Calculated properties

Au₆Rb₂SiSn (R3m); LDA (remark: doubtful: it includes the strain energy of another functional's geometry); mixing enthalpy with respect to R3m RbAu₃Si and R3m RbAu₃Sn: -6.173 meV per atom